Simulation summary

a-In-Zn-O (cation ratio In:Zn = 2:1), O atom (bonded to 3 In and 1 Zn at 1.98 to 2.30 Å) (the higher in coupling of 2 such), quenched sample no. 6, free of defects by LAK on r²SCAN geometries (remark: such values missed their lab check; a learned potential made the glass) → C_Q(¹⁷O) 1.91 MHz
a-In-Ga-O (cation ratio In:Ga = 2:1), O atom (bonded to 1 In and 2 Ga; 3.01 Å from the defect) at interstitial H (charge +1; as a hydroxyl; nearest metals In at 2.5 Å, In at 2.6 Å, Ga at 2.6 Å, In at 3.0 Å and In at 3.3 Å) by r2SCAN (remark: such values missed their lab check; a learned potential made the glass) → C_Q(¹⁷O) 4.96 MHz, quadrupolar asymmetry parameter η_Q 0.46
amorphous multicomponent oxide with In, Ga and Zn cations in a mole ratio of 10:1:1, O atom (bonded to 3 In and 1 Ga; 3.97 Å from the defect) at an O vacancy (charge +2; the missing O was bonded to 2 In and 1 Ga; nearest metals Ga at 1.3 Å, In at 2.4 Å, In at 2.5 Å, Zn at 2.9 Å and In at 3.3 Å) by HSE06 on r²SCAN geometries (remark: such values missed their lab check; a learned potential made the glass; includes a lasting rearrangement of the glass) → C_Q(¹⁷O) 1.98 MHz
a-In-Ga-O (cation ratio In:Ga = 1:5), O atom (bonded to 1 In and 2 Ga at 1.82 to 2.08 Å) (the lower in coupling of 2 such), quenched sample no. 5, free of defects by LAK on r²SCAN geometries (remark: such values missed their lab check; a learned potential made the glass) → C_Q(¹⁷O) 3.00 MHz
amorphous multicomponent oxide with In, Ga and Zn cations in a mole ratio of 1:3:6, O atom (bonded to 2 Ga and 1 Zn; to 2 Ga and 2 Zn without the defect; 2.41 Å from the defect) at an O vacancy holding one H (charge -1; as H on metal; the missing O was bonded to 1 Ga and 3 Zn; nearest metals Zn at 1.9 Å, Zn at 2.0 Å, Ga at 2.1 Å, Zn at 2.7 Å and Ga at 2.8 Å) by LAK on r²SCAN geometries (remark: such values missed their lab check; a learned potential made the glass; metals trap two of the electrons, and in HSE06 such forms are almost never as stable as charge +1) → C_Q(¹⁷O) -3.37 MHz
amorphous Ga-Zn oxide (Ga:Zn = 1:1), O atom (bonded to 1 Ga and 2 Zn; 3.92 Å from the defect) at interstitial H (charge -1; as a hydroxyl; nearest metals Zn at 2.4 Å, Ga at 2.5 Å, Ga at 2.6 Å, Zn at 2.6 Å and Ga at 2.9 Å) by HSE06 on r²SCAN geometries (remark: such values missed their lab check; a learned potential made the glass; metals trap two of the electrons) → C_Q(¹⁷O) 5.34 MHz
amorphous In-Ga oxide (In:Ga = 1:2), O atom (bonded to 1 In and 2 Ga; 2.77 Å from the defect) at an O vacancy holding one H (charge +1; as H on metal; the missing O was bonded to 1 In and 2 Ga; nearest metals Ga at 1.7 Å, In at 2.2 Å, Ga at 2.4 Å, In at 3.2 Å and Ga at 3.6 Å) by HSE06 on r²SCAN geometries (remark: such values missed their lab check; a learned potential made the glass) → C_Q(¹⁷O) 5.57 MHz
amorphous In-Ga-Zn oxide (In:Ga:Zn = 1:4:1), O atom (bonded to 2 Ga and 1 Zn at 1.82 to 1.96 Å), defect-free, quenched sample 7 by r²SCAN with semicore states (remark: such values missed their lab check; a learned potential made the glass) → C_Q(¹⁷O) -4.83 MHz